Simulation summary

Q: What does G0W0@ωB97X-D3(BJ)//ωB97X-D3(BJ) give for gaseous SH (name: sulfanyl radical) (remark: not checked against measurements)?
A: The ionization energy of occupied level 7, counted from the highest, degenerate levels grouped is 23.2 eV.

Q: What does RPBE//r2SCAN+rVV10 give for the ligand transfer F* + TiCl4 → Cl* + TiFCl3, which hands Cl to a top Al atom (originally bonded to 2 O and 2 F; already with 2 Cl in place of as many F) on fluorine-passivated α-Al2O3(0001) with 10.2 fluorine atoms per nm² (A = 1.37 nm² per surface cell) (remark: not checked against measurements; the starting surface has a lower form)?
A: The binding energy of the reactant on the surface before reaction (negative if bound) is 0.23 eV.

Task: estimate the TASK result for oxygen vacancy near the a-SiO2/a-InGaZnO4 interface (model 2) (z = 6.6 Å into amorphous InGaZnO4, with z = 0 at interface 1) (remark: one site in one model; one charge is only metastable; the defect moves or rebonds away from this site; a lower structure may be missing; the same calculation in HSE06 missed its lab check).
Answer: (+2/+1) charge transition level above the a-InGaZnO4 VBM 5.02 eV

Task: estimate the PBE0-D3(BJ)/SMD//B3LYP-D4 result for the HF-induced splitting of the Si–N bond in a water-solvated silicon nitride cluster (Si(OH)3-NHSiH3) (6 added explicit waters, c(etchant) = 1 mol/L, along the associative path) (remark: this method missed its lab check).
Answer: ΔGRC relative to isolated reactants (T = 25 °C) 11.6 kJ mol⁻¹, ΔG‡(TS1) vs. separated reactants (Si–F formation, 25 °C) 52.8 kJ mol⁻¹, G(adduct intermediate) − G(separated reactants) at 25 °C -4.7 kJ mol⁻¹, relative free energy of TS2 at 25 °C (Si-N cleavage, separated reactants taken as zero) 1.3 kJ mol⁻¹ and relative free energy of the product complex (PC) at 25 °C, with the sum of the isolated reactants set to zero -31.9 kJ mol⁻¹

Task: estimate the PBEsol on HSE06 geometries result for Rh on Ga's site in wurtzite GaN (P63mc) (charge +1, spin 1/2, about C1 symmetry, nucleus: Ga with 4 N at 1.93 to 1.99 Å, 3.24 Å from the atom with the most spin).
Answer: ⁶⁹Ga quadrupole coupling constant 13.4 MHz and spin-up minus spin-down electron count in the atom's Voronoi cell 0.007 electrons

Q: What does r2SCAN give for an O atom (neighbours Zn at 1.92 Å (which has 4 O), Zn at 1.98 Å (4 O), Zn at 2.04 Å (4 O), Zn at 2.14 Å (4 O); 2.38 Å from the defect) at an O vacancy holding two H (charge 0; as two H on metals; the missing O was bonded to 4 Zn; nearest metals Zn at 1.7 Å, Zn at 2.0 Å, Zn at 2.5 Å, Zn at 3.1 Å and Zn at 3.4 Å) in amorphous InZnO_x (In/Zn = 1/3) (remark: not checked against measurements; a learned potential made the glass; includes a lasting rearrangement of the glass; with the core hole its sign may differ)?
A: The initial-state O 1s core-level binding energy shift relative to the O average in the defect-free film is -0.22 eV and the change in the atom's initial-state O 1s binding energy on introducing the defect is -0.51 eV.

Q: What does harmonic transition-state theory on rev-vdW-DF2 give for CH3CH(CH3)OH* → CH3CH(CH3)O* + H* on Mo(110) already carrying 8.0 × 10¹⁴ Cl adatoms/cm² (lateral cell area: 1.12 nm²) (remark: this method missed its lab check on clean surfaces' barriers; the layer rearranges into a higher form than its reference, and a lower one may exist; may be too fast, as any rise to the separated fragments isn't counted)?
A: The lg(k_fwd/s⁻¹) at 200 °C is 7.4, the lg(k_fwd/s⁻¹) at 300 °C is 8.4 and the lg(k_fwd/s⁻¹) at 400 °C is 9.1.

Task: estimate the r2SCAN result for Janus monolayer Si2STe of SnS type with Si–S in the top sublayer and Si–Te in the bottom sublayer (relaxed from a polar start) (remark: not checked against measurements; the polarization's branch is taken from another method; another form is lower than the polar one).
Answer: in-plane electric polarisation (P_2D) 576 pC/m and effective charge per metal atom averaged over the polar displacement 4.4 e

Task: estimate the RPBE on rescaled r2SCAN geometries result for a single C atom inserted into amorphous W4N (one supercell, lowest-energy site, neighbors W 2.05, W 2.06, W 2.15, W 2.17, W 2.31, W 2.36 Å, no zero-point energy) (remark: not checked against measurements; the glass itself settled at a site, which makes this unsure; a cell of the glass isn't fully settled; a most stable site has a host atom moved to another place, and a lower one may have been missed; a learned potential made the glass).
Answer: solution energy per atom at the lowest-energy site, referenced to diamond -0.64 eV

Q: What does DD-RSH-CAM give for Al-site K in ordered AlSb0.5As0.5 (#115) (ordered phase of the alloy)?
A: The nearest-neighbour K–As distance, charge state -2 is 2.92 Å and the off-center distance of the K dopant, charge state -2 is 1.00 Å.

Q: What does r2SCAN give for the C-F pair (C_Si–F_i) in quartz (silica) (#154) (spin magnetic moments of 0 and 1 μB in charge states +1 and 0, respectively) (remark: the same atoms are lower as another defect; it has rearranged away from the named sites; from an extrapolated curve; such values missed their lab check)?
A: The E(q = +1, Req of q = 0) − E(q = +1, Req of q = +1) is 3.49 eV and the E(q = 0, Req of q = +1) − E(q = 0, Req of q = 0) is 14.78 eV.

Q: What does r2SCAN give for the Si-O pair (Si_Hf–O_i) in ferroelectric orthorhombic hafnia (charge -2, at a 3-fold site of O, C1 symmetry, atom: the defect's O, with 1 Si, 2 Hf and 6 O as neighbours)?
A: The largest principal self-force constant with all other atoms frozen is 31.8 eV/Å², the second-largest eigenvalue of the single-atom Hessian (all other atoms frozen) is 18.6 eV/Å² and the lowest eigenvalue of the single-atom Hessian (all other atoms frozen) is 7.12 eV/Å².

Task: estimate the G0W0@ωB97X-D3(BJ)//ωB97X-D3(BJ) result for gaseous SiBr(NMe2) (name: bromo(dimethylamido)silicon).
Answer: ionization energy of occupied level 7, counted from the highest, degenerate levels grouped 14.5 eV, ionization energy of occupied level 8, counted from the highest, degenerate levels grouped 14.7 eV, ionization energy of occupied level 9, counted from the highest, degenerate levels grouped 15.9 eV, ionization energy of occupied level 10, counted from the highest, degenerate levels grouped 16.2 eV and ionization energy of occupied level 11, counted from the highest, degenerate levels grouped 17.4 eV

Task: estimate the HSE06 on r2SCAN geometries result for an O atom (bonded to 2 Ga and 1 Zn; 3.17 Å from the defect) at interstitial H (charge -1; as a hydroxyl; nearest metals Zn at 2.3 Å, Zn at 2.5 Å, Zn at 2.6 Å, Zn at 2.6 Å and Ga at 2.8 Å) in amorphous GaZnO_x (Ga/Zn = 1/1) (remark: such values missed their lab check; a learned potential made the glass; metals trap two of the electrons).
Answer: ¹⁷O quadrupole coupling constant (C_Q) 5.87 MHz

Q: What does PBEsol on r2SCAN geometries give for interstitial Ir in a-Si:H with 10 at.% H (charge 0 e, most stable site in each amorphous cell, cell-averaged) (remark: not checked against measurements; a learned potential made the glass; an electronic state is unsure; the glass settled further in some cells)?
A: The formation energy in the Ir-rich limit (bulk Ir reference) is -1.09 eV and the solution energy relative to a free Ir atom is -9.46 eV.

Q: What does r2SCAN give for an O atom (bonded to 4 Zn; 3.64 Å from the defect) at an O vacancy holding one H (charge -1; as H on metal; the missing O was bonded to 1 In, 1 Ga and 2 Zn; nearest metals Ga at 1.7 Å, Zn at 1.9 Å, Zn at 1.9 Å, In at 2.6 Å and Ga at 3.2 Å) in non-crystalline In–Ga–Zn oxide with [In]:[Ga]:[Zn] = 4:2:3 (remark: such values missed their lab check; a learned potential made the glass; metals trap two of the electrons, and in HSE06 such forms are almost never as stable as charge +1)?
A: The ¹⁷O quadrupole coupling constant (C_Q) is -1.30 MHz and the ηQ is 0.60.

Q: What does HSE06 give for Ta in an interstitial position in β-silicon nitride (spin magnetic moments of 2 and 1 μB in charge states +1 and 0, respectively)?
A: The E(1+/0) - E_VBM is 3.73 eV and the E_CBM - E(1+/0) is 2.04 eV.

Task: estimate the RPBE result for Σ5 (310)[001] symmetric tilt grain boundary of Cu3Au-type Al3Sc with substitutional Ni on Sc sites (areal solute density 0.95 atoms/nm²) (remark: not checked against measurements).
Answer: E_seg (best site, relative to the matching site in bulk Al3Sc, negative if bound) -0.94 eV

Task: estimate the r2SCAN+rVV10 result for a single Na atom on unsupported pristine trigonal-prismatic (1H) monolayer WSe2 at 2% equibiaxial tensile strain (remark: this method missed its lab check).
Answer: E_bind at the most favourable binding site, free-atom reference, positive when bound 1.10 eV, ETS − E_free atom for penetration through the sheet 3.93 eV, lowest-energy-site energy with respect to bulk sodium 0.03 eV and energy at the through-sheet saddle point with respect to bulk sodium 5.06 eV

Q: What does ωB97M-V/SMD//B3LYP-D4 give for the aqueous cleavage of the Si-Sb bond of SiH2(OH)-SbH2 (a cluster model of antimony-doped silicon) by F⁻ with NH4⁺ (3 further explicit waters, etchant at 1 mol/L, its parts already together, associative path) (remark: this method missed its lab check; the change with temperature is unreliable; the vibrations don't confirm a saddle)?
A: The Δ‡G at 80 °C (greatest increase from the reactants or any preceding local minimum) is 50.3 kJ mol⁻¹ and the log10 of the Eyring rate constant per bond (s⁻¹) at 80 °C and 1 M preassociated etchant is 5.4.

Task: estimate the HSE06-D3(BJ) result for the band of the bend of NH bonded to three Al (the 4th highest in wavenumber of 4 such; one mode per cell) at the reacting site after the step N-H* + HfCl4 → N-HfCl3* + HCl on AlN(10-10), with one NH2 on each top Al and one H on each top N (0.9 nm² cell) (remark: the product may have lower forms).
Answer: ω_harm 947 cm⁻¹

Task: estimate the r2SCAN on HSE06 geometries result for the N-N pair (N_O–N_O) in magnesium oxide (charge +1, spin 1/2, about D2h symmetry, nucleus: O with 6 Mg at 2.05 to 2.19 Å, 2.78 Å from the atom with the most spin, mean of 4 alike) (remark: this charge is never the stable one).
Answer: spin-up minus spin-down electron count in the atom's Voronoi cell 0.009 electrons

Q: What does r2SCAN+rVV10 give for a surface Ta atom (bonded to H and 10 Ta; level with the adsorbate-free surface's top heavy atom; one of 2 alike) beside reacted SiH(NMe2)3 (split into C6H18N3Si (on Ta) and H (on Ta)) on bare (110)-oriented tantalum surface (coverage 0.81 × 10¹⁴ cm⁻²) (remark: other products may be lower)?
A: The length of the Ta–H bond is 2.03 Å, the length of the shortest tantalum–tantalum bond is 2.78 Å and the largest bonded Ta–Ta distance is 3.32 Å.

Q: What does r2SCAN+rVV10 give for the reaction B-O + H2 → B-H + H-O of one molecule with one B-O bond in borosilicate glass with four B to 15 Si (modelled as Si30B8O72) (at one 1.38 Å bond picked for a low product, with the attacked B bonded to 3 O, and the leaving O to 2 B at an angle of 130° to the bond) (remark: barely checked against measurements; the glass is a bond-switching model; probably about 0.2 eV too low, to judge by coupled cluster on molecules)?
A: The energy of the transition state with respect to the separated reactants (free molecule and glass) is 1.89 eV and the activation energy Ea from the lowest-energy pre-reaction state at the bond is 1.98 eV.